La4Fe3Ru (space group R-3m) | DFT-r2SCAN | density: 6.19 g/cm³ | energy above competing phases: 210 meV/atom | cohesive energy: 4.44 eV/atom | states at Fermi level: 0.90 per eV per atom
La2PtO5 (space group C2/m) | r2SCAN+rVV10 | density: 7.50 g/cm³ | energy above competing phases: 5 meV/atom | cohesive energy: 6.27 eV/atom
AgTaSb2Te6 (space group P-1, triclinic) | r2SCAN+rVV10 | density: 7.37 g/cm³ | energy above competing phases: 48 meV/atom | cohesive energy: 3.37 eV/atom | states at Fermi level: 0.31 per eV per atom
Co3AsO6 (space group R3) | r2SCAN+U | density: 6.00 g/cm³ | energy above competing phases: 36 meV/atom
Sn2MoTe5 (space group P3, trigonal) | r2SCAN+rVV10 | density: 6.60 g/cm³ | energy above competing phases: 48 meV/atom | cohesive energy: 3.40 eV/atom | states at Fermi level: 0.32 per eV per atom
Hf6O12(O2) (space group P-1, triclinic) | r2SCAN+rVV10 | density: 8.96 g/cm³ | energy above competing phases: 82 meV/atom | cohesive energy: 7.40 eV/atom
LaCuSiTe4 (space group I222, orthorhombic) | r2SCAN+rVV10 | density: 5.94 g/cm³ | energy above competing phases: 79 meV/atom | cohesive energy: 4.00 eV/atom | states at Fermi level: 0.02 per eV per atom
Cs4SnTe4 (space group I-42m, tetragonal) | r2SCAN+rVV10 | density: 4.30 g/cm³ | energy above competing phases: 25 meV/atom | cohesive energy: 2.90 eV/atom
AuInMoS4 (space group P2, monoclinic) | r2SCAN+rVV10 | density: 5.63 g/cm³ | energy above competing phases: 97 meV/atom | cohesive energy: 4.16 eV/atom | states at Fermi level: 0.05 per eV per atom
Os2VGe (space group Fm-3m) | DFT-r2SCAN | density: 15.30 g/cm³ | energy above competing phases: 67 meV/atom | cohesive energy: 6.32 eV/atom | states at Fermi level: 0.54 per eV per atom
Nb5Ru4B (space group Cmcm, orthorhombic) | DFT-r2SCAN | density: 9.79 g/cm³ | energy above competing phases: 82 meV/atom | cohesive energy: 6.69 eV/atom | states at Fermi level: 0.90 per eV per atom
TiTa2NbFe8Sn4 (space group P4/mmm, tetragonal) | DFT-r2SCAN | density: 10.08 g/cm³ | energy above competing phases: 54 meV/atom | cohesive energy: 4.88 eV/atom | states at Fermi level: 0.46 per eV per atom
Au5BO4 (space group P-1, triclinic) | DFT-r2SCAN | density: 11.95 g/cm³ | states at Fermi level: 0.12 per eV per atom
MgVCrCuZnSn (space group P4/mmm, tetragonal) | DFT-r2SCAN | density: 6.49 g/cm³ | energy above competing phases: 170 meV/atom | cohesive energy: 3.07 eV/atom | states at Fermi level: 0.44 per eV per atom
TlNiInI6 (space group P312) | r2SCAN+U | density: 5.21 g/cm³ | energy above competing phases: 58 meV/atom
U2VIr3 (space group P63/mmc, hexagonal) | DFT-r2SCAN | density: 17.42 g/cm³ | cohesive energy: 6.86 eV/atom | states at Fermi level: 0.969 per eV per atom
GeB2Se5 (space group Pbcn, orthorhombic) | r2SCAN+rVV10 | density: 3.96 g/cm³ | energy above competing phases: 44 meV/atom | cohesive energy: 3.96 eV/atom
Ca2Lu3Co5C5 (space group P42, tetragonal) | DFT-r2SCAN | density: 7.16 g/cm³ | energy above competing phases: 101 meV/atom | cohesive energy: 5.46 eV/atom | states at Fermi level: 0.54 per eV per atom
GdTaN2 (space group P63/mmc) | DFT-r2SCAN | density: 12.34 g/cm³ | energy above competing phases: 30 meV/atom | cohesive energy: 6.91 eV/atom | states at Fermi level: 0.03 per eV per atom
CoNi (space group R-3m, rhombohedral) | DFT-r2SCAN | density: 9.18 g/cm³ | energy above competing phases: 32 meV/atom | cohesive energy: 4.68 eV/atom | states at Fermi level: 1.08 per eV per atom
ScHf3N5 (space group P-1, triclinic) | DFT-r2SCAN | density: 9.42 g/cm³ | energy above competing phases: 27 meV/atom | cohesive energy: 7.15 eV/atom
Fe2OF4 (space group Amm2, orthorhombic) | r2SCAN+U | density: 3.61 g/cm³ | energy above competing phases: 65 meV/atom
ScGe2 (space group Cmcm, orthorhombic), no spin | DFT-r2SCAN | density: 5.72 g/cm³ | cohesive energy: 4.50 eV/atom | states at Fermi level: 0.37 per eV per atom
MnHf2TaN5 (space group C2/m, monoclinic) | DFT-r2SCAN | density: 9.72 g/cm³ | energy above competing phases: 27 meV/atom | cohesive energy: 6.75 eV/atom